First-principles data

LAK + Boltzmann transport with a constant mean free path predicts that LaPtGa (Pnma) (r2SCAN structure, axes b < a < c) (remark: not checked against measurements) has a transverse orbital magnetoresistance Δρ/ρ (averaged over three axes, with field times mean free path at 100 T nm) of 3.1 %, a transverse orbital magnetoresistance Δρ/ρ (averaged over three axes, with field times mean free path at 1000 T nm) of 74 %, a longitudinal orbital magnetoresistance Δρ/ρ (averaged over three axes, with field times mean free path at 100 T nm) of 1.9 % and a longitudinal orbital magnetoresistance Δρ/ρ (averaged over three axes, with field times mean free path at 1000 T nm) of 33 %.